Computed values

* O_i defect in amorphous In-Ga-Zn oxide, cation ratio In:Ga:Zn = 1:2:1, at a site where it rests at charge 0 as a peroxide ion, with O bonded to Ga at 1.93 Å, Zn at 1.99 Å, and O bonded to Ga at 1.84 Å: HSE06 (relaxed in HSE06) (remark: a learned potential made the glass; not checked against measurements, and a related check on crystals missed; one site in one model) charge-state transition level (0/-) under the CBM 0.84 eV, charge-state transition level (-/2-) under the CBM 1.54 eV, charge-state transition level (0/2-) referenced to the VBM 1.73 eV, charge-state transition level (0/-) referenced to the VBM 2.08 eV, charge-state transition level (-/2-) referenced to the VBM 1.38 eV